{"compound": "amorphous InGaZnO4", "system": "O atom (bonded to 2 Ga and 1 Zn; 2.96 Å from the defect) at interstitial H (charge -1; as H on metal; nearest metals Zn at 1.7 Å, Ga at 1.7 Å, Zn at 2.7 Å, Ga at 3.2 Å and Ga at 3.2 Å)", "method": "r2SCAN", "remark": "not checked against measurements; a learned potential made the glass; usually not the lowest form at this charge; without the cell's charged background, about 0.2 eV higher per unit of positive charge; with the core hole its sign may differ", "O 1s binding energy shift in the initial-state approximation, relative to the O mean in the pristine film [eV]": 0.36, "change in the atom's initial-state O 1s binding energy on introducing the defect [eV]": -0.04}
{"compound": "CH3C(C)CH3* → CH3C(C)CH2* + H* on Al/Ni-terminated NiAl(110)", "method": "r2SCAN+rVV10//rev-vdW-DF2", "remark": "not checked against measurements", "energy change of the surface reaction, each species adsorbed on its own [eV]": 0.26}
{"compound": "α-quartz SiO2(0001) surface with 9.7 geminal OH groups per nm²", "system": "etch step (*O)2Si(OH)2 + H2O(g) + H2O(g) → (*O)Si(OH)3 + *OH + H2O(g) (H2O breaking the Si-O back bond, with a second H2O as the proton's relay), 1.44 nm² cell", "method": "HSE06-D3(BJ)//r2SCAN+rVV10 with a CCSD(T) cluster correction", "remark": "r2SCAN+rVV10 missed its lab check on barriers", "forward barrier from the adsorbed state [eV]": 2.12, "transition-state energy relative to the separated reactants [eV]": 1.09, "reverse barrier from the adsorbed products [eV]": 0.69}
{"compound": "clean Ru(0001) surface", "system": "dichlorobis(cyclopentadienyl)hafnium adsorbed on a full inhibitor layer of bis(dimethylamino)dimethylsilane (bound by SiMe2(NMe2)2 → SiC6H17N2* + ½ H2; 1.9 per nm²), 1.57 nm² cell", "method": "transition-state theory on rev-vdW-DF2//r2SCAN+rVV10", "remark": "not checked against measurements; with estimated vibrations", "log10 of the molecular desorption rate constant in s⁻¹ at 150 °C": 12.2}
{"compound": "amorphous HfO2 with 6.7 OH/nm²", "system": "reaction C6H15OSi* + H* → C6H16OSi at a full inhibitor layer of butyl(dimethylamino)dimethylsilane (bound by SiMe2(nBu)(NMe2) + H* → SiC6H15* + C2H7N; 2.5 per nm²), 1.19 nm² cell", "method": "transition-state theory on ωB97M-V//r2SCAN+rVV10", "remark": "r2SCAN+rVV10 missed its lab check on layers' densities and losses; crowded by its periodic images; one patch of a glass that a learned potential made", "activation energy of the forward reaction from the local Arrhenius slope at 250 °C [eV]": 0.44, "log10 of the forward rate constant in s⁻¹ at 250 °C": 9.1, "base-10 logarithm of the reverse rate coefficient in s⁻¹ at 250 °C": 11.1}
{"compound": "hydrolytic cleavage of the silicon–oxygen bond of the SiO2 model compound Si(OH)3-OSiH3 by H2O in an aqueous medium", "system": "no further explicit waters, etchant at 1 mol/L, associative path", "method": "ωB97M-V/SMD//B3LYP-D4", "remark": "this method missed its lab check", "largest free energy barrier at 25 °C measured from the reactants or any preceding minimum [kJ mol⁻¹]": 143.0, "log10 of the Eyring rate constant per bond (s⁻¹) in pure water at 25 °C": -12.3}
{"compound": "isolated Cr⁰–Sn⁰ atom pair", "system": "lowest electronic state found", "method": "scalar-relativistic r2SCAN", "E(HOMO) at a distance of 1.3 Å [eV]": -3.89, "E(HOMO) at a distance of 1.4 Å [eV]": -4.03, "E(HOMO) at a distance of 1.5 Å [eV]": -4.27, "E(HOMO) at a distance of 1.6 Å [eV]": -4.50, "E(HOMO) at a distance of 1.8 Å [eV]": -4.66, "E(HOMO) at a distance of 2 Å [eV]": -4.41}
{"compound": "H2O on W(110)", "method": "RPBE//rev-vdW-DF2", "remark": "the same calculation in rev-vdW-DF2 missed its lab check on binding energies", "adsorption free energy in the harmonic approximation at 200 °C and 10 Pa [eV]": 0.76, "adsorption free energy in the harmonic approximation at 300 °C and 10 Pa [eV]": 0.97, "adsorption free energy in the harmonic approximation at 400 °C and 10 Pa [eV]": 1.18}